Ga3Ti2Hf3 (P63/mcm, no. 193), neutral gallium-on-hafnium antisite (GaHf), 32-atom cell | PBEsol | average outward displacement of the defect's nearest neighbors 0.009 Å | maximum host-atom displacement Δr_max 0.122 Å
Sn6As3I2Cl (C2/m, no. 12), neutral iodine-on-arsenic antisite (IAs) (site 2 of 2), 36-atom cell | PBE | average outward displacement of the defect's nearest neighbors 0.392 Å | maximum host-atom displacement Δr_max 0.508 Å
MgZnGe2Sb4 (I-4), neutral Sb-on-Zn antisite, 32-atom cell | PBEsol | average outward displacement of the defect's nearest neighbors 0.260 Å | maximum host-atom displacement Δr_max 0.272 Å
Co5NaO3F5 (Cm, no. 8), neutral missing oxygen atom (VO) (site 3 of 3), 28-atom cell | PBE (remark: not the ground state) | average outward displacement of the defect's nearest neighbors -0.097 Å | maximum host-atom displacement Δr_max 0.240 Å
zinc-blende GaSb (F-43m), neutral Ga vacancy, 32-atom cell | PBE | average outward displacement of the defect's nearest neighbors -0.344 Å | maximum host-atom displacement Δr_max 0.344 Å
Al6NbTi (C2/m, no. 12), neutral missing aluminum atom (VAl) (next to 8 Al, 3 Nb and 1 Ti), 24-atom cell | PBE | average outward displacement of the defect's nearest neighbors -0.045 Å | maximum host-atom displacement Δr_max 0.149 Å
AlB3P2As2 (R3m, no. 160), neutral aluminum-on-arsenic antisite (AlAs) (4-fold site), 32-atom cell | LDA | average outward displacement of the defect's nearest neighbors 0.078 Å | maximum host-atom displacement Δr_max 0.080 Å
InAgSTe (R3m, no. 160), neutral missing indium atom (VIn), 28-atom cell | PBEsol | average outward displacement of the defect's nearest neighbors 0.050 Å | maximum host-atom displacement Δr_max 0.321 Å
SnC (P63mc, no. 186), neutral missing carbon atom (VC) (site 2 of 2), 32-atom cell | r²SCAN | average outward displacement of the defect's nearest neighbors -0.046 Å | maximum host-atom displacement Δr_max 0.108 Å
Ge5Si7 (Cm), neutral Si vacancy (site 5 of 7), 36-atom cell | PBEsol | average outward displacement of the defect's nearest neighbors -0.257 Å | maximum host-atom displacement Δr_max 0.312 Å
W2Nb2S7Se (Pm, no. 6), neutral missing sulfur atom (VS) (site 7 of 7), 24-atom cell | PBE+D3(BJ) | average outward displacement of the defect's nearest neighbors -0.018 Å | maximum host-atom displacement Δr_max 0.060 Å
Al3Ga3As5Sb (P3m1, no. 156), neutral missing arsenic atom (VAs) (site 2 of 5), 48-atom cell | r²SCAN | average outward displacement of the defect's nearest neighbors -0.198 Å | maximum host-atom displacement Δr_max 0.482 Å
Mo2SBr2 (Cmcm), neutral Br-on-S antisite (6-fold site), 30-atom cell | r2SCAN+rVV10 | average outward displacement of the defect's nearest neighbors 0.095 Å | maximum host-atom displacement Δr_max 0.148 Å
cubic Laves phase Cr2Nb, neutral missing chromium atom (VCr), 24-atom cell | PBE | average outward displacement of the defect's nearest neighbors -0.076 Å | maximum host-atom displacement Δr_max 0.076 Å
SnGeSi2O8 (Cmmm, no. 65), neutral germanium-on-silicon antisite (GeSi), 24-atom cell | PBE | average outward displacement of the defect's nearest neighbors 0.075 Å | maximum host-atom displacement Δr_max 0.091 Å
AlFeLa2O6 (R-3, no. 148), neutral missing lanthanum atom (VLa), 40-atom cell | PBEsol | average outward displacement of the defect's nearest neighbors 0.191 Å | maximum host-atom displacement Δr_max 0.234 Å
MnCo2Ti (Fm-3m, no. 225), neutral cobalt-on-manganese antisite (CoMn), 32-atom cell | LDA | average outward displacement of the defect's nearest neighbors 0.031 Å | maximum host-atom displacement Δr_max 0.055 Å
Pt2YKP2 (Pmm2, no. 25), neutral missing phosphorus atom (VP) (site 1 of 2), 24-atom cell | PBE | average outward displacement of the defect's nearest neighbors 0.357 Å | maximum host-atom displacement Δr_max 0.571 Å
AlYSi (Cmcm, no. 63), neutral aluminum-on-yttrium antisite (AlY), 36-atom cell | r²SCAN | average outward displacement of the defect's nearest neighbors -0.032 Å | maximum host-atom displacement Δr_max 0.134 Å
BiPbAu4 (F-43m, no. 216), neutral missing lead atom (VPb), 24-atom cell | PBE | average outward displacement of the defect's nearest neighbors -0.063 Å | maximum host-atom displacement Δr_max 0.198 Å
ZrMoN2 (P-6m2), neutral N vacancy, 36-atom cell | PBEsol | average outward displacement of the defect's nearest neighbors 0.007 Å | maximum host-atom displacement Δr_max 0.070 Å
Zn3BeS3Se (R3m, no. 160), neutral missing sulfur atom (VS) (next to 3 Be and 1 Zn), 32-atom cell | PBEsol | average outward displacement of the defect's nearest neighbors -0.040 Å | maximum host-atom displacement Δr_max 0.800 Å
grattarolaite (Fe3PO7), neutral missing oxygen atom (VO) (3-fold site), 33-atom cell | PBE (remark: not the ground state) | average outward displacement of the defect's nearest neighbors 0.170 Å | maximum host-atom displacement Δr_max 0.733 Å
Al4CuTi (Cmmm, no. 65), neutral titanium-on-aluminum antisite (TiAl) (site 5 of 5), 24-atom cell | r²SCAN | average outward displacement of the defect's nearest neighbors -0.038 Å | maximum host-atom displacement Δr_max 0.122 Å